Within HSEsol, Ta₃Nb₄ (I4/mmm, #139) ((110) plane strained biaxially by -0.75%) is found to have a V/N of 17 Å³ per atom.
Within LDA, YZn₂Al₂ (Fmmm, #69) is found to have a V/N of 17 Å³ per atom.
Within r²SCAN+SOC, Au₃Ag (Pmm2, #25) is found to have a V/N of 17 Å³ per atom.
antiperovskite SnY₃C was studied in PBEsol, where its V/N equals 23 Å³ per atom.
Ni₂CuAl₃ (Cmmm, #65) (P = 10 GPa) was studied in EAM (force field), where its V/N equals 12 Å³ per atom.
SrCaAu₂Zn (Imm2, #44) (uniaxial strain ε = -1% along [001]) was studied in r2SCAN, where its V/N equals 24 Å³ per atom.
Within HSE06, Zr₂NbVN₄ (Pmm2, #25) is found to have a V/N of 11 Å³ per atom.
Hf₂RuN₃ (Immm, #71) was studied in SG4, where its V/N equals 11 Å³ per atom.
SOF₂ (Pca2₁, #29) was studied in LDA (remark: doubtful: it relaxed to a cell whose proportions differ from the given one's by over 8%), where its V/N equals 12 Å³ per atom.
Within r2SCAN, Ti₂Co₃Al (P4/mmm, #123) is found to have a V/N of 13 Å³ per atom.
Cs₂NaLiMn₂Te₄ (C222, #21) was studied in r2SCAN (remark: not the ground state), where its V/N equals 34 Å³ per atom.
YNi₄Ge (Cmmm, #65) was studied in MS1, where its V/N equals 14 Å³ per atom.